Calculated properties

We ran HSE06 ΔSCF on r2SCAN+rVV10 geometries on a C atom (bonded to 3 H and N; one of 6 alike) of intact adsorbed HfCp(NMe2)3 on dehydrated a-SiO2 (strained, exposed Si sites, 1.4 free OH nm⁻²) (0.69 nm⁻² coverage) (remark: its lab check passed, but had no case like this; one small patch, and a learned potential made the glass; the surface is metastable, as it has a lower form; partly dissociated, with a bond stretched by over 18%) and found that its C 1s XPS peak position on a binding-energy scale zeroed at the adsorbate-free surface's vacuum level and calibrated with one measured line is 291.65 eV.